Within PBEsol, tetragonal V7Mo [I4/mmm, No. 139] is found to have a N(E) within ~0.2 eV of EF of 1.524 states/eV per atom, a Hill shear modulus of 37.15 GPa, an E_Hill of 105.2 GPa, an elastic stiffness coefficient c11 of 253.2 GPa, an elastic stiffness coefficient c12 of 214.6 GPa and an elastic stiffness coefficient c13 of 152.0 GPa.
tetragonal CoNi8 [I4/mmm, No. 139] was studied in LDA, where its N(E) within ~0.2 eV of EF equals 1.452 states/eV per atom, its spin polarization ratio near the Fermi energy equals -76.64 % and its maximum site-projected spin moment equals 1.703 Bohr magnetons.
trigonal Pt3Se4Te2 [P3m1, No. 156] (at 0.5 GPa) was studied in LDA, where its N(E) within ~0.2 eV of EF equals 0.346 states/eV per atom.
Within optB88-vdW, hexagonal MgTi5 [P-6m2, No. 187] is found to have a N(E) within ~0.2 eV of EF of 1.053 states/eV per atom.
cubic NbC (niobium carbide) [Pm-3m, No. 221] was studied in LDA, where its N(E) within ~0.2 eV of EF equals 1.017 states/eV per atom.
Within LDA, hexagonal Sc2AlN [P63/mmc, No. 194] is found to have a N(E) within ~0.2 eV of EF of 0.579 states/eV per atom.
Within PBEsol, trigonal Hf2O [P-3m1, No. 164] is found to have a N(E) within ~0.2 eV of EF of 0.253 states/eV per atom, an avg. Fermi velocity vF of 6.243 10⁵ m/s, a Hill shear modulus of 110.5 GPa, an E_Hill of 278.4 GPa, an elastic stiffness coefficient c11 of 343.5 GPa and an elastic stiffness coefficient c12 of 108.7 GPa.
FeB2 [P6/mmm] was studied in LDA, where its N(E) within ~0.2 eV of EF equals 0.702 states/eV per atom, its avg. Fermi velocity vF equals 3.432 10⁵ m/s and its maximum site-projected spin moment equals 0.001 Bohr magnetons.